DFT results

amorphous In-Zn mixed oxide with a molar In-to-Zn ratio of 1:3, O atom (neighbours Zn at 1.91 Å (which has 4 O), Zn at 1.98 Å (4 O), Zn at 2.01 Å (4 O), Zn at 2.20 Å (4 O); 2.67 Å from the defect) at interstitial H (charge -1; as H on metal; nearest metals Zn at 1.6 Å, Zn at 2.4 Å, Zn at 2.4 Å, Zn at 2.7 Å and Zn at 3.2 Å) | r2SCAN ΔSCF (remark: not checked against measurements; a learned potential made the glass; usually not the lowest form at this charge; includes a lasting rearrangement of the glass; without the cell's charged background, about 0.2 eV higher per unit of positive charge) | O 1s chemical shift in binding energy, referenced to the average of all O sites in the defect-free film: -0.21 eV
single adatom of Mo at a step of type A (square microfacet) on Os(0001) | transition-state theory on PBEsol with r2SCAN+rVV10's prefactor (remark: the same calculation in r2SCAN+rVV10 missed its lab check on barriers; the prefactor is assumed, and may be tenfold off) | per-path rate constant for interlayer exchange down the step at 25 °C: 7.8e-06 s⁻¹ | per-path rate constant for interlayer exchange down the step at 100 °C: 0.027 s⁻¹ | per-path rate constant for interlayer exchange down the step at 250 °C: 290 s⁻¹ | per-path rate constant for interlayer exchange down the step at 400 °C: 50000 s⁻¹
amorphous In-Zn oxide (In:Zn = 1:2), O atom (bonded to 4 Zn; 3.04 Å from the defect) at an O vacancy holding one H (charge -1; as H on metal; the missing O was bonded to 4 Zn; nearest metals Zn at 1.8 Å, Zn at 1.8 Å, Zn at 2.0 Å, Zn at 2.1 Å and Zn at 2.9 Å) | r2SCAN meta-GGA (remark: such values missed their lab check; a learned potential made the glass; it may ionize in a larger cell; metals trap two of the electrons, and in HSE06 such forms are almost never as stable as charge +1) | ¹⁷O QCC (C_Q): -1.58 MHz | electric-field-gradient (EFG) asymmetry η: 0.40
amorphous In-Ga mixed oxide with a molar In-to-Ga ratio of 3:1, O atom (neighbours Ga at 1.90 Å (which has 5 O), In at 2.12 Å (5 O), In at 2.18 Å (6 O)), defect-free quenched configuration #8 | r2SCAN meta-GGA (remark: not checked against measurements; a learned potential made the glass) | O 1s binding energy shift in the initial-state approximation, relative to the O mean in the pristine film: -0.17 eV
hydroxylated (101) surface of α-cristobalite SiO2, 4.9 OH nm⁻², all single silanols, reaction O-Zr(C5H5)(NMe2)2* + O3 → O-Zr(C5H5)(NMe2)(NMeCH2-OOOH)* (oxidant's insertion; following O-H* + ZrCp(NMe2)3 → O-Zr(C5H5)(NMe2)2* + HNMe2; the grafted Zr is bonded to one O of the surface), 1.63 nm² surface cell | r2SCAN+rVV10 (remark: an electron probably moves on adsorption; the surface has already gained unpaired spins) | zero-point vibrational energy (ZPVE) correction to the barrier height, measured from the adsorbed state: -0.06 eV
tetragonal SrTiO3 (I4/mcm), Mn on Ti's site, net spin 3 μB at charge 0 and 4 μB at charge -1 | HSE06 hybrid DFT (remark: depends on the cell's size; may include a distortion of the host itself; such values missed their lab check) | 0 K emission peak width (FWHM) for capture of a VBM hole by the -1 charge state: 0.59 eV
a-In–Ga–Zn–O with cation ratio In:Ga:Zn = 1:4:1, O atom (bonded to 2 Ga and 1 Zn; 3.20 Å from the defect) at an O vacancy holding one H (charge +1; as H on metal; the missing O was bonded to 1 In, 2 Ga and 1 Zn; nearest metals Ga at 1.8 Å, Zn at 2.1 Å, Ga at 2.3 Å, In at 2.4 Å and Ga at 3.5 Å) | LAK on r2SCAN geometries (remark: such values missed their lab check; a learned potential made the glass) | ¹⁷O QCC (C_Q): 3.91 MHz
gallium arsenide (GaAs) (F-43m), (111) cleavage, cleaved between atomic layers 2.46 Å apart, one surface Ga-terminated and the other As-terminated | r2SCAN+rVV10 on r2SCAN geometries (remark: not checked against measurements) | critical stress σ_c for rigid cleavage, estimated at the r²SCAN peak-stress opening: 17.7 GPa
zinc-blende AlAs (F-43m), Si on Al's site next to Si on Al's site, charge 0, Cs symmetry, local vibrational mode: the 4th highest of 6 found about its light atoms, mostly of atoms other than the defect's Si and Si, in a phonon gap | r2SCAN meta-GGA (remark: its lab check passed, but had no case like this; the defect has a further local mode, which wasn't calculated) | harmonic vibrational frequency: 302 cm⁻¹ | harmonic vibrational wavenumber with ³⁰Si substituted for ²⁸Si at both Si atoms of the defect: 302 cm⁻¹
Sr-doped polar orthorhombic HfO2 (Pca2₁) with Sr on 6.25% of cation sites and charge-compensating vacancies on 3.12% of O sites, (111) thin film, in-plane biaxial strain +2%, one Hf30Sr2O62 quasirandom supercell, homogeneous ferroelectric switching along the Pbcm path in which O²⁻ penetrates the cation planes | DFT-LDA (remark: not checked against measurements; the polar phase is strongly distorted) | ferroelectric switching energy barrier: 153.5 meV per formula unit | energy offset of the reversed-polarization state from the starting state, without dopant migration: 5.6 meV per formula unit | half the switched polarization along c: 71.7 μC/cm²
V_O defect in the vicinity of the interface between Al2O3 and the In-terminated (001) surface of InP, 3.5 Å into the amorphous Al2O3 from interface 1, the upper cation-terminated (001) face of InP against Al2O3, at a site bonded to 3 Al | HISS (remark: one site in one model; a metastable level in HSE06; the same calculation in HSE06 missed its lab check) | thermodynamic charge transition level ε(+1/0) referenced to the InP valence band maximum: 1.08 eV
indium arsenide (InAs), substitutional Sn impurity at the As site, charge state +1, 2 unpaired electrons, free-carrier scattering neglected, defect concentration 1 × 10²⁰ cm⁻³ | HSE06 (partly with r2SCAN force constants) + T-matrix and Boltzmann transport (remark: the same calculation in r2SCAN missed its lab check on dopants that give free carriers; the defect's scattering is probably a little low; leaves out scattering by the defect's spin or reorientation; rough, as its electronic state depends on the k-points) | mean inverse phonon lifetime at 0.5 THz from defect-induced force-constant changes alone: 0.23 ns⁻¹ | mean inverse phonon lifetime at 1 THz from defect-induced force-constant changes alone: 14 ns⁻¹ | mean inverse phonon lifetime at 1.5 THz from defect-induced force-constant changes alone: 80 ns⁻¹ | mean inverse phonon lifetime at 2 THz from defect-induced force-constant changes alone: 53 ns⁻¹
amorphous SiO2 with one OH group to six Si, containing one interstitial Y atom, E_F at midgap | r2SCAN meta-GGA (remark: not checked against measurements; the glass is a bond-switching model) | minimum-energy charge state q: 1 e
amorphous In-Zn mixed oxide with a molar In-to-Zn ratio of 5:1, In atom (bonded to 6 O; 3.87 Å from the defect) at an O vacancy with one H 4.1 Å away (charge +1; as H on metal; the missing O was bonded to 4 In; the metals nearest to the vacant site are In at 2.2 Å, In at 2.3 Å, In at 2.5 Å, In at 2.7 Å and Zn at 2.9 Å) | LAK on r2SCAN geometries (remark: such values missed their lab check, which had only other elements; a learned potential made the glass; the sign means little, as η is near 1) | ¹¹⁵In NQCC (C_Q): -214 MHz
interstitial H in amorphous In-Ga-Zn oxide (In:Ga:Zn = 3:1:2), 168-atom sample no. 2 | HSE06 + transition-state theory with r2SCAN prefactors (remark: a learned potential made the glass; the activation energy is too high, to judge by measurements) | log₁₀(D / cm² s⁻¹) in charge state +1 at 100 °C: -20.8 | log₁₀(D / cm² s⁻¹) in charge state +1 at 200 °C: -16.7 | log₁₀(D / cm² s⁻¹) in charge state +1 at 300 °C: -14.0 | log₁₀(D / cm² s⁻¹) in charge state +1 at 400 °C: -12.1
In(OH)2(H2O)-SbH2 + H2O2 reaction in water (In–Sb bond oxidation, cluster model of InSb), 1 M etchant, +3 explicit H2O, multi-step oxidation | ωB97M-V/SMD//B3LYP-D4 (remark: this method missed its lab check; the change with temperature is unreliable; probably too high, as this functional overestimates saddles with a long O-O bond; the metal has fewer neighbors than in many solids, so may react far more easily than its film; the metal may hold too few waters; ωB97M-V's barriers on metals are below measured ones) | maximum Gibbs energy rise from the reactants or any minimum to a later transition state at 80 °C: 112.4 kJ mol⁻¹ | log10 of the Eyring rate constant per bond (s⁻¹) at 80 °C and 1 M etchant: -3.8